Computed values

Ca2BiIrO8 in Cmmm / r2SCAN shifted to the HSE06 gap / direct absorption coefficient at 589 nm: 24 per μm
RbSnH in P21/m / r2SCAN+rVV10 shifted to the HSE06 gap / direct absorption coefficient at 589 nm: 22 per μm